Compound & Symmetry & System & Theory & Remark & Result & measured \\
\hline
Pt3Si & Pnma & (100) surface, 5.5 Å film & HSEsol & - & density of states N(E) averaged over approximately EF ± 0.2 eV 0.480 states/eV per atom & - \\
AcCoOsO6 & P312 & neutral O vacancy, 27-atom cell & r²SCAN & doubtful: the cells may be in different spin or electronic states, so their differences needn't come from the stated change & spin polarisation near the Fermi level 7.45 %; net magnetic moment of the simulation cell (spin only) 2.137 μ_B & - \\
tetragonal Mn11FePt4Pd2Ni2 & I4mm, #107 & - & GGA-PBEsol & doubtful: the cell and its end members may not have kept one structure & mixing energy relative to Fe6Pt2PdNi and Mn6Pt2PdNi in the P4mm structure -7.581 meV atom⁻¹ & - \\
monoclinic ordered Ge0.375Sn0.375Si0.25 & Cm, #8 & - & GGA-PBEsol & - & average volume per atom 26.1 Å³ per atom & - \\
cubic Pd7Te & Fm-3m, #225 & neutral V_Te, supercell of 32 atoms & SG4 & - & density of states N(E) averaged over approximately EF ± 0.4 eV 1.281 states/eV per atom & - \\
Ag6Al & R-3 & - & r²SCAN & - & density of states N(E) averaged over approximately EF ± 0.4 eV 0.279 states/eV per atom & - \\
orthorhombic BaPdS2 & Cmcm, #63 & - & HSEsol & - & theoretical bandgap energy 1.44 eV & - \\
monoclinic Ba2LuBiO6 & C2/m, #12 & - & r²SCAN+rVV10 & - & theoretical width of the largest electronic gap close to EF 2.314 eV; theoretical electronic gap between occupied and empty levels 2.314 eV & - \\
V2CdBr6 & - & neutral v_Br (next to 3 V) in a sheet, 27-atom cell, chemical potentials of the pure elements & HSE & not the ground state; doubtful: it includes the strain energy of another functional's geometry & formation energy 3.79 eV & - \\
rhombohedral Ba3W2O9 & R-3c, #167 & Rh_W, 1 in every 4 substituted & r²SCANh & doubtful & theoretical width of the largest electronic gap close to EF 2.163 eV & - \\
tetragonal Y2AuCu4Ga3 & P-4m2, #115 & neutral V_Ga (5-fold site), 30-atom cell, chemical potentials of the pure elements & PET-MAD-S 1.6 (machine-learned potential) & - & formation energy 1.54 eV & - \\
monoclinic GaAl7P3As5 & Pm, #6 & Ge_Al (site 6 of 7), 1 in every 14 substituted & HSE & doubtful: it includes the strain energy of another functional's geometry & energy of substitution 2.32 eV & - \\
orthorhombic WInO4 & Pmmm, #47 & - & GGA-PBEsol & - & formation enthalpy -1.79 eV atom⁻¹ & - \\
Nb3Cu & P4/nmm & - & vdW-DF2 & - & density of states N(E) averaged over approximately EF ± 0.4 eV 0.891 states/eV per atom & - \\
orthorhombic ordered W0.2Mo0.8Ge2 & Fmmm, #69 & Si_Ge (next to 5 Ge, 2 Mo and 3 W), 1 in every 30 substituted & rev-vdW-DF2 & - & density of states N(E) averaged over approximately EF ± 0.4 eV 0.252 states/eV per atom & - \\
cubic Li4V4Os4SnPb3 & P-43m, #215 & - & PET-MAD-S 1.6+D3(BJ) (machine-learned potential) & - & Hill-averaged shear modulus GH 11.53 GPa; VRH Young's modulus 33.80 GPa; maximum zone-centre vibrational frequency of the computational cell 408.7 cm-1; mixing energy relative to LiVOsSn and LiVOsPb in the F-43m structure -1.691 meV atom⁻¹; Poisson's ratio (Hill) 0.465; polycrystalline longitudinal elastic wave velocity vl 3.875 km/s & - \\
triclinic LiBaBiI5Cl & P1, #1 & - & LDA & doubtful: it includes the strain energy of another functional's geometry & mixing energy relative to LiBaBiCl6 and LiBaBiI6 in the P312 structure -5.84 meV atom⁻¹ & - \\
HfZr2S3Se3 & R3 & - & LDA & - & theoretical bandgap energy 0.54 eV & - \\
hexagonal WMo2CrN4 & P-6m2, #187 & P_N (next to 3 Mo and 3 W), 1 in every 16 substituted & HSE & doubtful: the cells may differ in a second way, such as a distortion that only some of them made, so their differences needn't come from the stated change & density of states N(E) averaged over approximately EF ± 0.4 eV 0.361 states/eV per atom & - \\
Ba2MoCrO6 & Fm-3m & Sc substituting for Mo, 1 in 4 & PBEsol+DMFT & - & maximum PM-phase persistent d-shell moment 2.834 μ_B; largest instantaneous d-shell magnetic moment 3.012 μ_B & - \\
ordered Zr0.5Ti0.5Pd & - & (110) surface slab, approximately 13 Å thick, indexed in the ordered unit cell, with Ni on the outermost Pd sites & HISS & - & density of states N(E) averaged over approximately EF ± 0.2 eV 0.631 states/eV per atom & - \\
tetragonal ordered Ga0.25Al0.75As & I-42m, #121 & Hg_Al (site 1 of 2), 1 in every 12 substituted & r²SCAN & - & energy of substitution 2.22 eV & - \\
rhombohedral CsKO8BrCl & R3m, #160 & - & WC & doubtful: it includes the strain energy of another functional's geometry & formation enthalpy -0.51 eV atom⁻¹ & - \\
monoclinic GeSi5 & C2, #5 & neutral Si_Ge, supercell of 48 atoms & r²SCAN0 & - & theoretical width of the largest electronic gap close to EF 1.902 eV; theoretical electronic gap between occupied and empty levels 1.902 eV & - \\
orthorhombic Cu2SiS3 & Cmc2_1, #36 & - & HSE & - & length of lattice vector a 11.01 Å; cell length b 6.423 Å; c lattice constant 6.058 Å; density 3.896 g/cm³; mean nearest-neighbour (NN) spacing 2.175 Å; closest atom–atom distance 2.089 Å & a = 3.684, c = 6.004 Å (high-temperature form, 298 K, on the paper's own axes), density = 3.81 g/cm³ (high-temperature form) \\
tetragonal Ta2WMn & P4/mmm, #123 & (110)-oriented surface, 8.8 Å thick film & WC & - & density of states N(E) averaged over approximately EF ± 0.2 eV 0.891 states/eV per atom & - \\
Y2LuNi3In3 & Amm2 & - & WC & doubtful: it includes the strain energy of another functional's geometry & mixing energy relative to YNiIn and LuNiIn in the P-62m structure 1.541 meV atom⁻¹ & - \\
BaNi2Ga2 & I4/mmm & (100) surface, 10.4 Å film & MS0 & - & work function φ 3.15 eV & - \\
trigonal HgSbAs & P3m1, #156 & (11-20)-oriented surface, 21.8 Å thick film & GGA-PBEsol & - & work function φ 4.39 eV & - \\
kesterite Cu2ZnGeS4 & I-4 & Ni substituting for Ge, 1 in 5 & PBEsol+DMFT & - & maximum PM-phase persistent d-shell moment 0.369 μ_B; largest instantaneous d-shell magnetic moment 1.018 μ_B & - \\
AuCu2InSn4 & P-3m1 & - & GGA-PBEsol & - & frequency of the lowest Γ-point optical mode (negative values denote imaginary frequencies) 48.37 cm-1 & - \\
orthorhombic RbNaCdTeSe & Ama2, #40 & - & HSE & doubtful: it includes the strain energy of another functional's geometry & mixing energy relative to RbNaCdTe2 and RbNaCdSe2 in the P2/m structure 1.821 meV atom⁻¹ & - \\